DFT results

The (100) surface of V7Pt [I4/mmm] (6.3 Å film) was studied in HSE06, where its density of states within about 0.2 eV of the Fermi level equals 0.852 states/eV per atom. Within MACE-MPA-0 (machine-learned potential), Nb2Ni [I4/mcm, #140] is found to have a lowest optical phonon at the zone centre (negative if imaginary) of 109.8 cm⁻¹. Within r2SCAN+rVV10, a neutral S vacancy (next to 1 Al, 1 Ga and 1 In) in InGaAl2S6 [C2/c] (40-atom cell, from the pure elements) is found to have a formation energy of 2.51 eV. A neutral Al-on-Ga antisite defect (next to 3 N) in GaAlNAs [Cm, #8] (36-atom cell) was studied in vdW-DF2, where its density of states within about 0.4 eV of the Fermi level equals 0.073 states/eV per atom. Within DD-RSH-CAM, Sr3Ca3HfO8 [C2/m] is found to have a calculated band gap of 6.94 eV. Ag substituting for Zn (site 1 of 2) in MgCdZn2Te4 [I-4] (1 in 8) was studied in r²SCAN, where its lattice constant a equals 6.307 Å, its lattice constant c equals 12.71 Å, its mean distance from the doped site to its 4 nearest neighbours equals 2.767 Å and its change in volume per atom equals 0.588 %. ZrSn2SSe5 [Cm, #8] was studied in HSE06+D3(BJ), where its calculated widest gap near the Fermi level equals 0.847 eV and its calculated gap between filled and empty levels equals 0.847 eV. Within optB86b-vdW, a H-for-O substitution (5-fold site) in Ba4Ta2O9 [P63/m, #176] (1 in 18) (remark: doubtful: it includes the strain energy of another functional's geometry) is found to have a substitution energy of 5.46 eV. An Y-for-Te substitution in gamma-TeO2 (1 in 8) was studied in HSE06, where its substitution energy equals -5.56 eV. Within r²SCAN, Co3Si [Pm-3m] is found to have a volume of 10.9 Å³/atom. Within HSE06, a neutral Li-on-Na antisite in K2NaLiTe2 [P-4m2] (48-atom cell) is found to have a calculated widest gap near the Fermi level of 3.023 eV and a calculated gap between filled and empty levels of 3.023 eV. The (110) facet of TiCrIrZn [F-43m, #216] (10.7 Å film) was studied in r²SCAN (remark: doubtful), where its magnetic moment equals 0.77 μB/atom. Within SCAN+rVV10, Bi substituting for Ge in α-quartz GeO2 [P3121] (1 in 9) (remark: doubtful: it includes the strain energy of another functional's geometry) is found to have a substitution energy of 4.03 eV. Mn3Co [I4/mmm, #139] was studied in LDA, where its density of states within about 0.4 eV of the Fermi level equals 1.472 states/eV per atom and its largest spin moment on one atom equals 0.000 μB. CaPt2Ga2 [P4/nmm, #129] was studied in LDA, where its density of states within about 0.4 eV of the Fermi level equals 0.434 states/eV per atom. Within SOGGA, a neutral Ag-on-Zn antisite (site 2 of 3) in Ba2MgAg3Zn4 [P-4m2] (30-atom cell) is found to have a density of states within about 0.4 eV of the Fermi level of 0.544 states/eV per atom.